bare Pt(111), one impact of a neutral 4 eV Xe atom, incident at 45° from the normal, on a line that passes 0.89 Å from Pt at the top and 1.11 Å from Pt at the top, slab at 0 K; PBEsol molecular dynamics (remark: not checked against measurements; one trajectory, not a mean); final kinetic energy of the scattered Xe atom: 1.90 eV; energy ratio E1/E0 of the scattered Xe projectile: 47.4 %